Computed values

| Formula | Space group | System | Method | Volume [Å³ per atom] |
|---|---|---|---|---|
| TiNbNi2Zn2 | P-3m1 | -2% uniaxial strain along [1-100] | PET-OMat-S (machine-learned potential) | 13.7 |